First-principles data

DFT (PBEsol) run on NaLiNb2O6 (R3, #146), external pressure of 3 GPa finished: lowest optical phonon at the zone centre (negative if imaginary) = 129.5 cm⁻¹, mean electronic relative permittivity = 5.449, long-wavelength refractive index (mean over directions) = 2.334, birefringence (extraordinary less ordinary index) = -0.044